1. hexagonal Na2Pd3Ni3Ge4 (P6/mmm), -0.5% [0001] uniaxial strain: GGA-PBE lattice constant a 5.573 Å, lattice constant c 7.482 Å, density 6.864 g/cm³, mean distance to the nearest neighbour 2.565 Å, shortest distance from Ge to its first shell of neighbours 2.384 Å, longest distance from Ge to its first shell of neighbours 2.552 Å
2. tetragonal CoNi4Si10 (I4/mmm): GGA-PBEsol formation energy -0.50 eV per atom
3. W3MoS8, 2D sheet, uniaxial strain εyy = +2%, y in-plane and ⊥ shortest lattice vector: HSE06@PBE calculated smallest direct gap 2.288 eV
4. PbSi4Ge5 (Imm2): SevenNet-0 (machine-learned potential) shear modulus (Hill average) 13.48 GPa, Young's modulus (Hill average) 37.50 GPa
5. monoclinic indium monoselenide: PBE+D3(BJ) shortest distance from In to another atom 2.688 Å
6. trigonal Zn2PCl (P3m1), +3% biaxial strain parallel to (0001): PBE+D3(BJ) strain normal to the (0001) plane -1.728 %
7. trigonal Cs2TiF6 (caesium hexafluorotitanate) (P-3m1): HSE calculated band gap 7.12 eV
8. orthorhombic InGaAlAs3 (Fdd2): PW91 (remark: doubtful: it includes the strain energy of another functional's geometry) formation energy -0.35 eV per atom
9. cubic PtCu2Ti (F-43m): GGA-PBEsol formation energy -0.37 eV per atom
10. TiSiO4 (R-3m): GGA-PBE calculated band gap 3.78 eV
11. monoclinic Ba2MnInF9 (P21): PBE+U volume 17.0 Å³ per atom
12. cubic sodium selenoantimonate (I-43m): PET-OMat-S (machine-learned potential) (remark: without LO-TO splitting) highest zone-center phonon 239 cm⁻¹
13. orthorhombic HfZrO4 (HZO) (Pmmn), +1.5% biaxial strain parallel to (001): r²SCAN calculated smallest direct gap 4.576 eV
14. TaSbO5 (Pm): HSE06@PBE calculated band gap 2.72 eV
15. trigonal MgHgTe2 (P3m1): GGA-PBE volume 35.7 Å³ per atom
16. trigonal CdZnO2 (P3m1), at 10 gigapascals: GGA-PBE calculated band gap 0.00 eV